Simulation summary

PBEsol ΔSCF on r2SCAN+rVV10 geometries run on pristine Mo(110), surface Mo atom (bonded to 10 Mo, and to N of the adsorbate; 0.1 Å above the adsorbate-free surface's top heavy atom) beside intact adsorbed SiMe3(NEt2), at a coverage of 0.89/nm² (remark: its lab check passed, but had no case like this) finished: BE(Mo 3d5/2) relative to the Fermi edge with single-line experimental calibration = 227.79 eV, molybdenum 3d5/2 core-electron binding energy shift (ΔCEBE) from the same level in the substrate = -0.11 eV